tetragonal barium hafnium oxide Ba₂HfO₄ (No. 139) by a fit to the RPA's screening (on r2SCAN's bands) -> inverse range of the dielectric screening 1.40 Å⁻¹
Ga16BiAs15 (I-43m) by a fit to the RPA's screening (on r2SCAN's bands) -> inverse range of the dielectric screening 1.18 Å⁻¹
monoclinic In1 O14 P2 Sb3 (No. 12) by a fit to the RPA's screening (on r2SCAN's bands) -> inverse range of the dielectric screening 1.23 Å⁻¹
defect chalcopyrite zinc indium telluride by a fit to the RPA's screening (on r2SCAN's bands) -> inverse range of the dielectric screening 1.14 Å⁻¹